cubic boron nitride, Ce_B; DD-RSH-CAM (remark: not converged with the cell's size; not checked against measurements); FWHM at room temperature of the luminescence from hole capture by a centre of charge 0: 0.61 eV
wurtzite aluminum nitride, Sb_N, charge +1, spin 1/2, about C3v symmetry, nucleus: Sb with 4 Al at 2.39 to 2.55 Å, part of the defect and with the most spin; HSE06 (remark: the isotropic part lacks core polarization); isotropic HFCC a_iso of antimony-121: 140 MHz; b(¹²¹Sb) (hyperfine convention A∥ = a + 2b): 447 MHz
amorphous In-Ga-O with In:Ga = 2:1, defect-free, melt-quenched sample 3; r2SCAN ΔSCF (remark: such values missed their lab check; a learned potential made the glass); shift in mean XPS binding energy difference (O 1s − In 3d), referenced to crystalline In2O3: -0.13 eV; shift in mean XPS binding energy difference (O 1s − Ga 2p), referenced to crystalline β-phase Ga2O3: -0.50 eV
rutile tin dioxide, Cd_Sn, spin magnetic moments of 2 and 1 μB in charge states 0 and -1, respectively; r2SCAN (remark: such energies were too low in their lab check); vertical emission energy for recombination of a conduction band electron with the defect in charge state 0: 0.88 eV; vertical valence-band-to-defect transition energy, initial charge 0: 0.89 eV